Calculated properties

formula & space group & system & functional & volume [Å³/atom] \\
\hline
Al2GeSiO7 & Cm, #8 & (001) plane strained biaxially by -1.5% & PBEsol & 10.3 \\
Mg4Zn3O7 & R-3m, #166 & (0001) plane strained biaxially by +2.4% & PBE & 10.2 \\
Au4InSb & F-43m & at 4 GPa & RPBE & 21.0 \\
Ga4P2AsSb & I-4, #82 & (110) plane strained biaxially by -0.8% & PET-MAD-S 1.6+D3(BJ) (machine-learned potential) & 22.2 \\